| Formula | Symmetry | System | Theory | Remark | Result |
|---|---|---|---|---|---|
| ordered Hg0.5Zn0.5Se | No. 122 | - | r²SCAN+rVV10 with HSE06 band edges | - | Fermi-level limit for hole doping measured upward from the top of the valence band -0.33 eV; n-type doping limit (E_CBM − E_F) -0.37 eV |
| B82-Zr2Al | P63/mmc | dilute Mo solute | r²SCAN | it replaces Zr; with a chemical potential of -0.03 eV for the replaced atom | impurity solution energy relative to its pure element 0.59 eV |
| ScAlO3 perovskite | Pnma | Sc vacancy, in the growth that favours it most | r²SCAN with HSE06 band edges | - | defect formation energy at the valence band maximum (q = +2) 3.17 eV; defect formation energy at the valence band maximum (q = +1) 3.85 eV; defect formation energy at the valence band maximum (q = -2) 7.80 eV; defect formation energy at the valence band maximum (q = -3) 10.01 eV |
| Hf0.5Ti0.5N | Fm-3m | random alloy | r²SCAN | - | ΔH_mix 20.7 meV per atom; solid-solution interaction parameter W 0.165 eV per shared site; density 9.92 g/cm³; V/V_Vegard − 1 1.4 % |
| aluminium arsenide | - | diffusion of interstitial nickel, net charge 0 | HSE | - | migration energy E_m for 3D transport 0.48 eV |
| InP | F-43m | Y migration by the vacancy mechanism, zinc-blende, on In's site, paired with a vacancy of In, charge -3 | r²SCAN | - | migration barrier for 3D percolation 1.75 eV; highest saddle-point energy for solute jumps 0.34 eV |
| Ni2Pt7 | P-31m | (10-10) surface, ending in NiPt2 over 3 Pt | r²SCAN | - | surface energy σ 2.15 J/m2 |
| chalcopyrite copper aluminium disulphide | No. 122 | fluorine-for-sulfur substitution (F_S) | HSE | - | (+/-) level relative to the valence band maximum 2.14 eV; (+/-) level's depth below the conduction band minimum 1.02 eV |
| Al2TeS2 | No. 109 | (110) facet, outermost layer S, subsurface Al, from the bulk band edges | r²SCAN+rVV10 | - | electron affinity 2.65 eV |
| ordered AgBSe1.5S0.5 | No. 5 | (001) facet, outermost layer Se, subsurface B and, on the other side, outermost layer Ag, subsurface Se | r²SCAN | - | average surface formation energy 0.32 J/m2; mean direction-averaged surface stress (tensile positive) 0.6 N/m |
| zinc monoxide | - | pair made of a copper-for-zinc substitution and a tin-for-zinc substitution (Cu_Zn–Sn_Zn) | HSE | - | spin magnetic moment in the +2 charge state 1 Bohr magnetons; spin magnetic moment in the +1 charge state 0 Bohr magnetons |
| tetragonal rubidium hexaiodotellurate(IV) | - | (112) facet, outermost layer half a layer of I, subsurface half a layer of I and I, from the bulk band edges | r²SCAN+rVV10 | - | IP 6.17 eV |